First-principles data

At the HSE level, an N-Ga3 dangling bond near the polar GaN/SiO2 interfaces (within the GaN layer, 1.0 Å from interface 2, where its N-polar (000-1) surface meets SiO2, E_F at the GaN VB edge, molecular H2 reference state) (remark: one site in one model; not checked against measurements) shows a formation energy of the charge state 0 defect from the hydrogen-passivated site of 2.65 eV and a formation energy of the charge state -1 defect from the hydrogen-passivated site of 4.33 eV.
At the HISS level, an As dangling bond (backed by one Al, one Ga and one In) near the interface of Al2O3 on As-terminated In0.5Ga0.5As(001) (0.8 Å into the In0.5Ga0.5As from interface 2, the lower As-terminated (001) face of In0.5Ga0.5As against Al2O3, Fermi level at the VBM of In0.5Ga0.5As, against H2 molecules) (remark: one site in one model; not checked against measurements) shows a formation energy of the charge state -1 defect from the hydrogen-passivated site of 0.89 eV.
According to HSE, trivalent Si center back-bonded to two Si atoms and one O atom near the interface of Si(001)/SiO2/HfO2 (0.5 Å into the Si from interface 4, the lower (001) face of Si against SiO2, Fermi level at the VBM of Si, against H2 molecules) (remark: one site in one model; not checked against measurements) has a formation energy of the charge state +1 defect from the hydrogen-passivated site of 1.13 eV, a formation energy of the charge state 0 defect from the hydrogen-passivated site of 1.37 eV and a formation energy of the charge state -1 defect from the hydrogen-passivated site of 2.47 eV.
According to HISS, an N dangling-bond defect (Ga2Al back-bonded) in the near-interface region of the Al2O3/Al0.25Ga0.75N(0001) stack (within the Al0.25Ga0.75N layer, 1.3 Å from interface 2, where its N-polar (000-1) surface meets Al2O3, E_F at the Al0.25Ga0.75N VB edge, molecular H2 reference state) (remark: one site in one model; not checked against measurements) has a formation energy of the charge state 0 defect from the hydrogen-passivated site of 2.57 eV and a formation energy of the charge state -1 defect from the hydrogen-passivated site of 4.58 eV.
According to HSE, a trivalent silicon defect (neighbors: 2 Ge + 1 O) near the interface of Si-lattice-matched strained Si0.75Ge0.25(001) with a HfO2-on-SiO2 dielectric (0.4 Å into the Si0.75Ge0.25 from interface 4, the lower (001) face of Si0.75Ge0.25 against SiO2, Fermi level at the VBM of Si0.75Ge0.25, against H2 molecules) (remark: one site in one model; not checked against measurements) has a formation energy of the charge state +1 defect from the hydrogen-passivated site of 1.41 eV, a formation energy of the charge state 0 defect from the hydrogen-passivated site of 1.38 eV and a formation energy of the charge state -1 defect from the hydrogen-passivated site of 2.07 eV.
According to HSE, a trivalent silicon defect bonded to three oxygen atoms near the SiO2/Si(111) interface in model 2 (a-SiO2, 1.2 Å from interface 1, E_F at Si VBM, chemical potential from the H2 molecule) (remark: one site in one model; a nearby site is lower; a lower state of another sort isn't counted; not checked against measurements) has a formation energy of the charge state -1 defect from the hydrogen-passivated site of 3.52 eV.
At the HISS level, Ge dangling bond with two Ge and one O back bonds near the Ge(001)/Al2O3 interface (0.2 Å into the Ge from interface 2, the lower (001) face of Ge against Al2O3, Fermi level at the VBM of Ge, against H2 molecules) (remark: one site in one model; not checked against measurements) shows a formation energy of the charge state +1 defect from the hydrogen-passivated site of 0.27 eV, a formation energy of the charge state 0 defect from the hydrogen-passivated site of 0.77 eV and a formation energy of the charge state -1 defect from the hydrogen-passivated site of 1.21 eV.
According to r2SCAN+rVV10, a singly coordinated O bonded to one Al near the a-Al2O3/monolayer WSe2 interface (1.2 Å into the amorphous Al2O3 from interface 2, Fermi level at the VBM of monolayer WSe2, against H2 molecules) (remark: one site in one model; the defect moves or rebonds away from this site; not checked against measurements) has a formation energy of the charge state -1 defect from the hydrogen-passivated site of 1.28 eV.